Calculated properties

[r2SCAN] Sn2Pb3Si3 (Amm2), -1.5% biaxial strain in the (001) plane (remark: doubtful: the k-mesh, or the interpolation on it, may be too coarse): density of electronic states g(E) within roughly 0.2 eV on either side of the Fermi level = 0.114 states/eV per atom
[PBEsol] Cu3Mg3As4 (#215): density of electronic states g(E) within roughly 0.2 eV on either side of the Fermi level = 0.431 states/eV per atom
[HSE03] Nb4TiC4 (#87), +2% uniaxial strain along [110]: density of electronic states g(E) within roughly 0.2 eV on either side of the Fermi level = 0.407 states/eV per atom
[SCAN+rVV10] PbFeBa2S6 (#123): density of electronic states g(E) within roughly 0.2 eV on either side of the Fermi level = 0.521 states/eV per atom, spin polarization P close to the Fermi level = -21.52 %, highest spin magnetic moment among all atomic sites = 3.180 μB
[HSE06] Ni3Ir5 (#119), -0.8% biaxial strain in the (001) plane: density of electronic states g(E) within roughly 0.2 eV on either side of the Fermi level = 0.948 states/eV per atom, total energy per atom referenced to zero strain = 2.396 meV per atom, average in-plane stress (tensile positive) = -4.031 GPa
[PBEsol] LaZn4 (Cmcm), +5.4% shear strain between [001] and [100]: density of electronic states g(E) within roughly 0.2 eV on either side of the Fermi level = 0.627 states/eV per atom, total energy per atom referenced to zero strain = 8.519 meV per atom, τ = 2.599 GPa
[LAK] Pb2HgSnTe4 (P2/m): density of electronic states g(E) within roughly 0.2 eV on either side of the Fermi level = 0.235 states/eV per atom
[PBEsol] V2Nb5 (#139), -2.4% biaxial strain in the (001) plane (remark: doubtful: the average over energy may be far from the value at the Fermi level itself, and can even change the other way): density of electronic states g(E) within roughly 0.2 eV on either side of the Fermi level = 1.455 states/eV per atom
[BEEF-vdW] Co5Ge (#65): density of electronic states g(E) within roughly 0.2 eV on either side of the Fermi level = 1.248 states/eV per atom, spin polarization P close to the Fermi level = -67.75 %, highest spin magnetic moment among all atomic sites = 1.531 μB
[PBEsol] Nb5W4Co (P4/mmm), +3% biaxial strain in the (100) plane, other dimensions held (remark: not the ground state; doubtful): density of electronic states g(E) within roughly 0.2 eV on either side of the Fermi level = 0.809 states/eV per atom, total energy per atom referenced to zero strain = 45.78 meV per atom, average in-plane stress (tensile positive) = 14.19 GPa
[LDA (VWN)] AgAu (#166): density of electronic states g(E) within roughly 0.2 eV on either side of the Fermi level = 0.284 states/eV per atom, Fermi-surface average of vF = 13.13 10⁵ m/s
[r2SCAN] Nb5Cr (Cmmm), +1% biaxial strain in the (001) plane: density of electronic states g(E) within roughly 0.2 eV on either side of the Fermi level = 1.220 states/eV per atom, total energy per atom referenced to zero strain = 2.491 meV per atom, average in-plane stress (tensile positive) = 2.436 GPa
[r2SCAN] MoTa (#227): density of electronic states g(E) within roughly 0.2 eV on either side of the Fermi level = 0.708 states/eV per atom, polycrystalline shear modulus in the Voigt-Reuss-Hill approximation = 59.91 GPa, VRH Young's modulus = 165.8 GPa, elastic constant C11 = 363.0 GPa, elastic constant C12 = 174.5 GPa, elastic constant C44 = 43.88 GPa
[PBEsol+SOC] MnSrP (#129), at 1.5 GPa: density of electronic states g(E) within roughly 0.2 eV on either side of the Fermi level = 0.630 states/eV per atom, highest spin magnetic moment among all atomic sites = 1.544 μB, largest single-atom μ_orb (magnitude) = 0.022 μB
[PBEsol] ZrSnSe4, sheet: density of electronic states g(E) within roughly 0.2 eV on either side of the Fermi level = 0.206 states/eV per atom
[LDA] 1T-HfTe2, +2.25% shear strain between [1-100] and [11-20]: density of electronic states g(E) within roughly 0.2 eV on either side of the Fermi level = 0.282 states/eV per atom, Fermi-surface average of vF = 4.282 10⁵ m/s, total energy per atom referenced to zero strain = 1.593 meV per atom, τ = 0.822 GPa
[PBEsol] In2Ir3Sc2 (#160): density of electronic states g(E) within roughly 0.2 eV on either side of the Fermi level = 0.621 states/eV per atom
[LAK] AlB2-type VB2 (P6/mmm), -2.4% biaxial strain in the (0001) plane: density of electronic states g(E) within roughly 0.2 eV on either side of the Fermi level = 0.404 states/eV per atom, Fermi-surface average of vF = 5.002 10⁵ m/s, total energy per atom referenced to zero strain = 23.93 meV per atom, average in-plane stress (tensile positive) = -20.14 GPa
[PBEsol] Al4Ba (#139), -0.75% biaxial strain in the (001) plane: density of electronic states g(E) within roughly 0.2 eV on either side of the Fermi level = 0.267 states/eV per atom, total energy per atom referenced to zero strain = 0.779 meV per atom, average in-plane stress (tensile positive) = -0.747 GPa
[r2SCAN] InAu4Sb3 (#65), -1.5% biaxial strain in the (010) plane: density of electronic states g(E) within roughly 0.2 eV on either side of the Fermi level = 0.445 states/eV per atom, total energy per atom referenced to zero strain = 5.636 meV per atom, average in-plane stress (tensile positive) = -2.654 GPa
[LDA] Zr4SiN5 (#166), at 6 GPa: density of electronic states g(E) within roughly 0.2 eV on either side of the Fermi level = 0.337 states/eV per atom
[LDA] SnAu3 (#225): density of electronic states g(E) within roughly 0.2 eV on either side of the Fermi level = 0.209 states/eV per atom, Fermi-surface average of vF = 10.93 10⁵ m/s, elastic constant C11 = 127.7 GPa, elastic constant C12 = 141.0 GPa, elastic constant C44 = 25.88 GPa
[HSE12] A15 AuV3: density of electronic states g(E) within roughly 0.2 eV on either side of the Fermi level = 0.387 states/eV per atom
[LAK] ordered SrPd2As1.5Sb0.5 (#115): density of electronic states g(E) within roughly 0.2 eV on either side of the Fermi level = 0.467 states/eV per atom
[optB88-vdW] Pd2Te (P63/mmc): density of electronic states g(E) within roughly 0.2 eV on either side of the Fermi level = 0.600 states/eV per atom
[HSE06] PtRhScLi (#216): density of electronic states g(E) within roughly 0.2 eV on either side of the Fermi level = 0.248 states/eV per atom, Fermi-surface average of vF = 9.628 10⁵ m/s, polycrystalline shear modulus in the Voigt-Reuss-Hill approximation = 47.84 GPa, VRH Young's modulus = 127.9 GPa, elastic constant C11 = 179.1 GPa, elastic constant C12 = 107.0 GPa
[r2SCAN] Ba2CaNbS6 (C2/m), at 2 GPa: density of electronic states g(E) within roughly 0.2 eV on either side of the Fermi level = 0.653 states/eV per atom
[N12] Pd3PtGe2 (#187): density of electronic states g(E) within roughly 0.2 eV on either side of the Fermi level = 0.478 states/eV per atom
[LDA] TaTiCo6 (I4mm): density of electronic states g(E) within roughly 0.2 eV on either side of the Fermi level = 1.287 states/eV per atom, spin polarization P close to the Fermi level = -33.30 %, highest spin magnetic moment among all atomic sites = 1.149 μB
[PBEsol+D3(BJ)-ATM] Al3Pd2Y (#191): density of electronic states g(E) within roughly 0.2 eV on either side of the Fermi level = 0.412 states/eV per atom, polycrystalline shear modulus in the Voigt-Reuss-Hill approximation = 76.84 GPa, VRH Young's modulus = 193.3 GPa, elastic constant C11 = 219.2 GPa, elastic constant C12 = 75.03 GPa, elastic constant C13 = 85.08 GPa
[r2SCAN] Cu2ZrSi (#194): density of electronic states g(E) within roughly 0.2 eV on either side of the Fermi level = 0.145 states/eV per atom
[LDA] Cu3Au-type InPt3, +1.6% uniaxial strain along [110]: density of electronic states g(E) within roughly 0.2 eV on either side of the Fermi level = 0.735 states/eV per atom, Fermi-surface average of vF = 4.013 10⁵ m/s, total energy per atom referenced to zero strain = 2.665 meV per atom, σ (uniaxial, tension positive) = 3.025 GPa